First-principles data

titanium orthosilicate (space group I4_1md) by PBEsol -> volume per atom 9.2 A^3/atom
CdCu3O4 (space group Pm), +3.6% biaxial strain in the (001) plane by PET-OMat-S (machine-learned potential) -> ΔE vs. the undeformed cell 10.41 meV atom⁻¹, average in-plane stress (tensile positive) 3.708 GPa